Calculated properties

| crystal | symmetry | system | method | remark | result |
|---|---|---|---|---|---|
| Be2P4SiSn | I-4 | +1% biaxial strain in the (001) plane | DFT (PBEsol) | - | E_strained − E_unstrained 1.713 meV per atom; avg. in-plane stress (+ = tension) 1.510 GPa |
| InGa2N3 | P3m1 | +2.4% biaxial strain in the (0001) plane, other dimensions held | GFN1-xTB (tight binding) | - | E_strained − E_unstrained 10.29 meV per atom; avg. in-plane stress (+ = tension) 4.536 GPa |
| Cd2PbSeTe2 | Cm | +0.75% uniaxial strain along [010] | DFT (PBEsol) | - | E_strained − E_unstrained 0.179 meV per atom; stress along the uniaxial loading direction (positive for tension) 0.218 GPa |
| BrCl2In | C2/m | +3% shear strain between [010] and [001] | rVV10 | - | E_strained − E_unstrained 0.725 meV per atom; shear stress component 0.272 GPa |
| ordered BeS0.5Se0.5 | P-4m2 | +2% biaxial strain in the (100) plane, other dimensions held | r2SCAN meta-GGA | - | E_strained − E_unstrained 8.186 meV per atom; avg. in-plane stress (+ = tension) 4.099 GPa |
| AlBIn2N4 | I-4 | +2% uniaxial strain along [110], other dimensions held | PET-OMat-S (machine-learned potential) | - | E_strained − E_unstrained 4.732 meV per atom; stress along the uniaxial loading direction (positive for tension) 6.470 GPa |
| C4CuGaN4 | P-43m | +0.75% uniaxial strain along [111] | PET-OMat-S (machine-learned potential) | - | E_strained − E_unstrained 0.037 meV per atom; stress along the uniaxial loading direction (positive for tension) 0.150 GPa |
| Al2B3N5 | Imm2 | +2% biaxial strain in the (001) plane | DFT (PBEsol) | - | E_strained − E_unstrained 9.220 meV per atom; avg. in-plane stress (+ = tension) 9.720 GPa |
| Li2O | Fm-3m | -3% biaxial strain in the (110) plane | r2SCAN meta-GGA | - | E_strained − E_unstrained 11.29 meV per atom; avg. in-plane stress (+ = tension) -7.428 GPa |
| BaAu2P4 | Fddd | +2% biaxial strain in the (010) plane, other dimensions held | r2SCAN meta-GGA | - | E_strained − E_unstrained 5.885 meV per atom; avg. in-plane stress (+ = tension) 1.930 GPa |
| In2N4ScY | P4mm | -3% uniaxial strain along [001] | PET-OMAD-S (machine-learned potential) | - | E_strained − E_unstrained 9.244 meV per atom; stress along the uniaxial loading direction (positive for tension) -8.139 GPa |
| AlNbO4 | P2/c | +1% biaxial strain in the (100) plane | PET-MAD-S 1.6+D3(BJ) (machine-learned potential) | - | E_strained − E_unstrained 1.843 meV per atom; avg. in-plane stress (+ = tension) 3.035 GPa |
| Sr3Sc2O6 | I4/mmm | -2.4% biaxial strain in the (001) plane | r2SCAN meta-GGA | doubtful: two programs disagree under PBEsol | E_strained − E_unstrained 13.65 meV per atom |
| beta-Mg2Si | - | +1% uniaxial strain along [111] | vdW-DF-C09 | - | E_strained − E_unstrained 0.793 meV per atom; stress along the uniaxial loading direction (positive for tension) 1.144 GPa |
| Ge2LaPdSi | I4mm | +1% biaxial strain in the (100) plane | HSE06 hybrid DFT | doubtful | E_strained − E_unstrained 2.171 meV per atom |
| monoclinic NiP2 | C2/c | +3% biaxial strain in the (010) plane, other dimensions held | r2SCAN meta-GGA | - | E_strained − E_unstrained 22.37 meV per atom; avg. in-plane stress (+ = tension) 7.826 GPa |